gaseous TiCp(NH2) (name: amido(cyclopentadienyl)titanium) was studied in binary-encounter-Bethe (BEB) theory on Hartree-Fock orbitals with an ωB97M-V threshold (remark: not checked against measurements; Hartree-Fock's electronic state may differ from DFT's), where its peak total electron-impact ionisation cross-section equals 17.5 Å² and its incident electron energy at maximum ionization cross section equals 74 eV.

A Zn atom (bonded to 4 O; 3.68 Å from the defect) at an O vacancy holding one H (charge +1; as H on metal; the missing O was bonded to 2 In and 2 Zn; nearest metals Zn at 2.0 Å, In at 2.2 Å, Zn at 2.2 Å, In at 2.3 Å and Ga at 3.7 Å) in amorphous In-Ga-Zn oxide (In:Ga:Zn = 5:1:6) was studied in HSE06 on r2SCAN geometries (remark: such values missed their lab check; a learned potential made the glass), where its zinc-67 quadrupolar coupling C_Q equals -17.9 MHz.

Within r2SCAN+rVV10, Al/Ge co-doped Hf0.5Zr0.5O2 (12.5/6.25 cat.%, antipolar o-phase, Pbca) with 3.12% of its O sites vacant for charge balance (zero pressure, one Hf13Zr13Al4Ge2O62 SQS) is found to have an ECN of Ge of 5.4, a mean bond distance of Ge to its bonded neighbours of 1.871 Å, an ECN of O of 3.1 and a mean bond distance of O to its bonded neighbours of 2.073 Å.

Within optB86b-vdW on r2SCAN geometries, Al on Ta's site in TiTaN2 (I41/amd) (an ordered alloy) (remark: not checked against measurements) is found to have a dissolution energy of Al with elemental bulk Al and Ta as reference states of 0.01 eV.

Within optB88-vdW//rev-vdW-DF2, CH3C(CH)CH2 adspecies on the Al termination of RuAl(100) (remark: the same calculation in rev-vdW-DF2 missed its lab check) is found to have an energy of formation from CH4(g) and H2(g) of 3.21 eV.

Within PBEsol on rescaled r2SCAN geometries, a freestanding (111) thin film (t = 3.06 nm) of TiN (Fm-3m) (25 atomic layers, Ti-terminated on both sides, T = 300 K, transport along [10-1]) (remark: not checked against measurements) is found to have a width-normalized ballistic conductance at ΔEF = -0.2 eV of 27.2 G₀/nm, a width-normalized ballistic conductance at ΔEF = -0.1 eV of 27.4 G₀/nm, a width-normalized ballistic conductance at ΔEF = +0.1 eV of 29.7 G₀/nm and a width-normalized ballistic conductance at ΔEF = +0.2 eV of 31.7 G₀/nm.

Within RPBE//rev-vdW-DF2, CH3NH* → CH3N* + H* on Ru(10-11) is found to have a reaction barrier measured from the adsorbed reactant of 0.79 eV.

Within optB88-vdW//rev-vdW-DF2, decomposition of surface-bound SiHOC(CH3)(CHC(CH3)(O)) to adsorbed acetylacetonate and adsorbed SiH on nickel (111) (acac: acetylacetonate) (remark: not checked against measurements) is found to have a reaction energy at infinite separation of the adsorbed species of 0.38 eV.

gaseous TiCl3(NCO) was studied in PBE0-D3(BJ), where its Ti-Cl bond length (central atom to ligand) equals 2.169 Å, its Ti-N bond length (central atom to ligand) equals 1.849 Å, its intrinsic atomic orbital partial charge on the central titanium equals 1.25 e and its net Bader charge on the Ti center equals 2.13 e.

a neutral B atom interacting with a neutral N atom in vacuum (lowest-lying state found, taken as positive with the positive pole at N) was studied in scalar-relativistic r2SCAN, where its electric dipole moment μ(r = 0.25 Å) equals 2.57 D, its electric dipole moment μ(r = 0.3 Å) equals 2.59 D, its electric dipole moment μ(r = 0.35 Å) equals 2.60 D, its electric dipole moment μ(r = 0.4 Å) equals 2.63 D, its electric dipole moment μ(r = 0.45 Å) equals 2.66 D and its electric dipole moment μ(r = 0.5 Å) equals 2.65 D.

an m-Hf0.5Zr0.5O2 (010) slab in vacuum (P21/c, 7 cation layers) (interleaved Hf and Zr atomic planes, adsorbate-free) was studied in one-shot HSE06 on r2SCAN+rVV10 orbitals and geometries (remark: not checked against measurements; the k-mesh can miss a band edge), where its electron affinity from the bulk CBM, averaged over both surfaces equals 3.45 eV.

gaseous WHCl2⁺ (triplet, cation of: dichlorohydridotungsten) was studied in B2GP-PLYP-D3(BJ)//ωB97X-D3(BJ) (remark: the singlet is spin-contaminated, so the true gap is probably about twice this), where its singlet–triplet splitting ΔEST (singlet minus triplet, no ZPE) equals 0.34 eV.

WF6 on the silanol-free α-quartz SiO2(0001) surface terminated by Si–O–Si bridges (adsorbed as the whole molecule, 0.70 per square nanometre) was studied in RPBE-D3//r2SCAN+rVV10 (remark: not checked against measurements), where its energy of adsorption, negative when adsorption is favorable equals -0.28 eV.

Within HSE06 (partly with r2SCAN force constants) + T-matrix and Boltzmann transport, O at an interstitial site in wurtzite AlN (P63mc) (defects of charge -2, no scattering by free electrons or holes, mean over crystal directions) (remark: the same calculation in r2SCAN missed its lab check on dopants that give free carriers; the defect's scattering is probably a little low) is found to have a lattice thermal conductivity κL (300 K, 1e17 defects/cm³) of 339 W/m·K, a 300 K lattice thermal conductivity at a defect density of 1E18 cm-3 of 327 W/m·K, a κph (T = 300 K, n_def = 1 × 10¹⁹ cm⁻³) of 258 W/m·K, a lattice thermal conductivity (LTC) with 1 × 10^20 defects/cm^3 at room temperature of 118 W/m·K and a lattice thermal conductivity at room temperature for a defect concentration of 1 × 10²¹ cm⁻³ of 36.0 W/m·K.

Within RPBE//rev-vdW-DF2, ring-C5 adsorbed on Rh(111) (ring-C5: a ring of bare carbon atoms) (remark: the same calculation in rev-vdW-DF2 missed its lab check) is found to have an energy of formation from CH4(g) and H2(g) of 11.78 eV.

Within HSE06 + one-dimensional multiphonon theory, an oxygen–gallium divacancy in InGaZnO4 (P2/m) (with an ordered cation distribution, O site with local environment 2 Ga + 2 Zn, mean neighbour distance 1.99 Å, net spin moment 1 μB when the charge is +2 and 2 μB when it is +1, in a metastable geometry when it is +2) (remark: may be a broken-symmetry spin state; one charge is never the lowest (negative U); other routes probably dominate; such values missed their lab check badly, and real capture can be far faster) is found to have a σp(T = 450 K) for direct multiphonon capture of a hole at a defect of charge +1 of 3.5e-21 cm², a hole capture coefficient Cp at room temperature by direct multiphonon capture, initial charge state +1 of 4e-15 cm³/s and a local Arrhenius activation energy of the cross-section for capturing a hole at charge +1, near 300 K of 0.14 eV.

Within transition-state theory with Eckart tunneling on PBE0-D3(BJ)//ωB97X-D3(BJ), the gas-phase abstraction Ru(CH2CHCHCH2)(PhEt) + OH → Ru(cyclo[C(CH2CH2)CHCHCHCHCH])(CH2CHCHCH2) + H2O (PhEt: ethylbenzene) (remark: not checked against measurements; overstated, as the saddle lies below the reactants) is found to have a log10 of the high-pressure-limit rate constant (cm³ molecule⁻¹ s⁻¹) at 100 °C of -10.6, a log10 of the high-pressure-limit rate constant (cm³ molecule⁻¹ s⁻¹) at 200 °C of -11.2, a log10 of the high-pressure-limit rate constant (cm³ molecule⁻¹ s⁻¹) at 300 °C of -11.6 and a log10 of the high-pressure-limit rate constant (cm³ molecule⁻¹ s⁻¹) at 400 °C of -11.8.

Interstitial Cl in 4H-SiC (P63mc) (in the lowest form on its migration path) was studied in PBEsol (remark: a rival form or path lies close; not checked against measurements), where its minimum principal component of the elastic dipole tensor, charge state -1, Fermi level at the valence band maximum (positive for expansion) equals 16.8 eV, its middle principal elastic dipole moment at charge -1, Fermi level at VBM (sign convention: positive expands the crystal) equals 18.6 eV and its largest principal value of the elastic dipole tensor in charge state -1 with the Fermi level at the VBM (positive for lattice expansion) equals 41.8 eV.

Within PBEsol, LuOs2Si2 (I4/mmm) (remark: not checked against measurements) is found to have a squared Drude plasma frequency (ħω_p)² along a of 21.5 eV² and a cc component of the squared intraband plasma frequency, (ħω_p,cc)² of 30.2 eV².

Within HSE06 on r2SCAN geometries, an In atom (bonded to 6 O; 2.83 Å from the defect) at an O vacancy holding two H (charge +2; as one H on metal and a hydroxyl; the missing O was bonded to 2 In, 1 Ga and 1 Zn; nearest metals In at 1.6 Å, Ga at 2.4 Å, In at 2.5 Å, Zn at 2.8 Å and In at 3.7 Å) in amorphous In-Ga-Zn oxide (In:Ga:Zn = 4:1:1) (remark: such values missed their lab check, which had only other elements; a learned potential made the glass) is found to have a ¹¹⁵In nuclear quadrupole coupling constant (C_Q) of 188 MHz.

Br/Ge(100), coverage 7.8 Br nm⁻², adsorbed on the clean p(2×2) buckled-dimer reconstruction (1.28 nm^2 surface supercell) was studied in HSE06//r2SCAN+rVV10 (remark: a rebuilt layer, which a real surface needn't reach; r2SCAN+rVV10 missed its lab check on level shifts), where its valence band maximum of the slab's upper half relative to vacuum equals -6.40 eV and its LUMO energy of the top half of the slab with respect to the vacuum level equals -5.01 eV.

Within ωB97M-V//ωB97X-D3(BJ), the gas-phase dissociation CF3COMe⁻ → CF3C(O)CH2⁻ + H (parent molecule: 1,1,1-trifluoroacetone) (remark: not checked against measurements) is found to have an energy of dissociation at 0 K of 1.68 eV.

polar orthorhombic (Pca21) ZrO2 with Y on 6.25% of the cation sites, compensating vacancies on 1.56% of the O sites and uncompensated vacancies on 1.56% of the O sites (stress-free, one quasi-random Zr30Y2O62 cell, uniform polarization reversal with the polar and spacer layers swapping roles) was studied in LDA (remark: the same calculation in r2SCAN+rVV10 missed its lab check; real films switch at far lower fields), where its intrinsic coercive field from max. dE/dP along the path, forward switching equals 7.8 MV/cm and its homogeneous-switching coercive field from the path's steepest slope, backward equals 6.9 MV/cm.

MoOF4 adsorbed on a full inhibitor layer of (dimethylamino)trimethylsilane (bound by SiMe3(NMe2) → SiC5H14N* + ½ H2; 2.0 per nm²) on W (110), bare (simulation cell cross-section 1.48 nm²) was studied in transition-state theory on optB88-vdW//r2SCAN+rVV10 (remark: not checked against measurements; with estimated vibrations), where its activation energy of non-dissociative desorption at 400 °C (Arrhenius) equals 1.60 eV, its log10 of the rate constant for non-dissociative desorption in s⁻¹ at 250 °C equals 3.1, its log10 of the rate constant for non-dissociative desorption in s⁻¹ at 400 °C equals 6.5 and its log10 of the rate constant for non-dissociative desorption in s⁻¹ at 550 °C equals 8.7.